Simulation summary

Compound & Symmetry & System & Functional & Remark & Result \\
\hline
MgCd$_2$ZnS$_4$ & No. 156 & - & PW91 & doubtful: it includes the strain energy of another functional's geometry & formation energy per atom -0.87 eV per atom \\
WGeSi & No. 107 & bismuth substituting for germanium, 1/9 substitution & DFT-r2SCAN & doubtful: it includes the strain energy of another functional's geometry & energy of substitution 3.34 eV \\
NaAgSc$_2$Se$_4$ & No. 123 & - & PET-MAD-S 1.6 (machine-learned potential) & - & bulk modulus B 81 GPa \\
CeFeCoGe$_2$(100) surface & No. 119 & 6.0 Å thick & DFT-PBE & doubtful & WF 3.79 eV \\
Zn$_2$SSe(010) surface & No. 26 & 13.7 Å thick & HSE06@PBE & - & VBM depth below vacuum 6.41 eV \\
α-trisilicon tetranitride & No. 159 & carbon substituting for nitrogen (site 2 of 4), 1/16 substitution & SevenNet-0+D3(BJ) (machine-learned potential) & - & energy of substitution 3.73 eV \\
IrNiSi$_2$ & No. 26 & - & DFT-PBE & without LO-TO splitting & highest-frequency Γ mode without LO–TO splitting 422 cm⁻¹ \\
Rb5CuSe3 & P31m & Te substituting for Se, 1 in 9 & DFT-PBEsol & doubtful: it includes the strain energy of another functional's geometry & energy of substitution 0.28 eV \\
Hg$_2$SSe & No. 156 & - & DFT-PBEsol & - & cell parameter a 4.248 Å; lattice parameter c 6.953 Å; mass per unit volume 7.829 g/cm³; average nearest-neighbour interatomic distance 2.576 Å; shortest interatomic distance d$_{min}$ 2.548 Å \\
BiSb & P2/m & (001) surface, 19.2 Å film & PET-MAD-S 1.6 (machine-learned potential) & - & surface energy per unit area 0.27 J/m2 \\
Sc$_4$InGaN$_6$ & No. 12 & neutral scandium-site vacancy (site 2 of 2), 24-atom simulation cell & DFT-PBE & doubtful: the moment doesn't fit the electron count, so bands are partly filled on this k-mesh & net spin magnetization integrated over the cell 1.643 μB; maximum site-projected spin moment 0.259 μB \\
ZrCuInBi & No. 129 & - & PET-OMat-S (machine-learned potential) & - & bulk modulus B 87 GPa \\